Computed values

SnPF7 [P1, #1], hole transport
functional: HSE06 + spin-orbit coupling
remark: The holes are so heavy that they may hop rather than move in bands, which the calculation assumes
highest power factor over relaxation time (300 K): 6.4 ×10¹⁰ W/(m K² s)
highest power factor over relaxation time (600 K): 8.1 ×10¹⁰ W/(m K² s)
highest power factor over relaxation time (900 K): 9.6 ×10¹⁰ W/(m K² s)

Cu2YF6 [C2/m, #12]
functional: DFT (r2SCAN)
remark: without LO-TO splitting
highest zone-center phonon frequency: 468 cm⁻¹

SrGeO3 [Pm-3m]
functional: DFT (r2SCAN)
mean linear thermal expansion (100 K): 5.3 ppm/K
mean linear thermal expansion (200 K): 9.6 ppm/K
mean linear thermal expansion (300 K): 11.7 ppm/K
mean linear thermal expansion (400 K): 12.7 ppm/K
mean linear thermal expansion (500 K): 13.2 ppm/K
mean linear thermal expansion (700 K): 13.8 ppm/K

β-ZnPrPO [R-3m, #166], temp. 600 K
functional: DFT (r2SCAN)
median free path (heat carriers): 37 nm
median speed (heat carriers): 2.8 km/s
median lifetime (heat carriers): 12 ps